Within DD-PBE0 on HSE06 geometries, C on N's site next to a vacancy of O in Si2N2O (Cmc21) (charge 0, spin 1/2, about C1 symmetry, nucleus: N with 3 Si at 1.72 to 1.73 Å, 2.8 Å from the atom with the most spin) is found to have an isotropic hyperfine parameter A_iso of ¹⁴N of 7.97 MHz, an axial part b of the ¹⁴N hyperfine interaction (A∥ = a_iso + 2b) of 1.80 MHz, a ¹⁴N quadrupole coupling constant e²qQ/h of -2.14 MHz and a spin density integrated over the atom's Voronoi cell of 0.033 electrons. A Si-site vacancy in β-Si₃N₄ (charge -3, spin 1/2, about Cs symmetry, nucleus: N with 3 Si at 1.73 Å, 2.81 Å from the atom with the most spin) was studied in PBEsol on HSE06 geometries, where its isotropic hyperfine parameter A_iso of ¹⁴N equals 0.71 MHz, its axial part b of the ¹⁴N hyperfine interaction (A∥ = a_iso + 2b) equals 0.73 MHz, its ¹⁴N quadrupole coupling constant e²qQ/h equals -2.41 MHz and its spin density integrated over the atom's Voronoi cell equals 0.012 electrons. The complex formed by Si incorporated on the Ga sublattice and a Ga-site vacancy in GaN (charge -1, spin 1/2, about C1 symmetry, nucleus: N with 4 Ga at 1.95 to 1.96 Å, 2.97 Å from the atom with the most spin) was studied in PBEsol on HSE06 geometries, where its isotropic hyperfine parameter A_iso of ¹⁴N equals 3.80 MHz, its axial part b of the ¹⁴N hyperfine interaction (A∥ = a_iso + 2b) equals 2.03 MHz, its ¹⁴N quadrupole coupling constant e²qQ/h equals 0.07 MHz and its spin density integrated over the atom's Voronoi cell equals 0.038 electrons. C incorporated on the Al sublattice in AlN (charge 0, spin 1/2, about Cs symmetry, nucleus: N with 1 C at 1.49 Å and 3 Al at 1.94 to 2.00 Å, 1.49 Å from the atom with the most spin, mean of 2 alike) was studied in DD-PBE0 on HSE06 geometries, where its isotropic hyperfine parameter A_iso of ¹⁴N equals -2.67 MHz, its axial part b of the ¹⁴N hyperfine interaction (A∥ = a_iso + 2b) equals 2.81 MHz, its ¹⁴N quadrupole coupling constant e²qQ/h equals 3.31 MHz and its spin density integrated over the atom's Voronoi cell equals 0.045 electrons. Within DFT-HSE06, the complex formed by substitutional Ge and the N interstitial in Si (charge 0, spin 1/2, about Cs symmetry, nucleus: N with 3 Si at 1.73 to 1.77 Å, part of the defect, 1.73 Å from the atom with the most spin) (remark: rough, as it's sensitive to the k-mesh) is found to have an isotropic hyperfine parameter A_iso of ¹⁴N of 5.39 MHz and an axial part b of the ¹⁴N hyperfine interaction (A∥ = a_iso + 2b) of 1.08 MHz. A vacancy of N next to interstitial H in h-BN (P63/mmc) (at the measured lattice, charge +1, spin 1/2, about Cs symmetry, nucleus: N with 3 B at 1.42 to 1.45 Å, 3.04 Å from the atom with the most spin, mean of 2 alike) was studied in PBEsol on HSE06 geometries (remark: this charge is never the stable one), where its isotropic hyperfine parameter A_iso of ¹⁴N equals 2.42 MHz, its axial part b of the ¹⁴N hyperfine interaction (A∥ = a_iso + 2b) equals 1.09 MHz, its ¹⁴N quadrupole coupling constant e²qQ/h equals -0.36 MHz and its spin density integrated over the atom's Voronoi cell equals 0.018 electrons.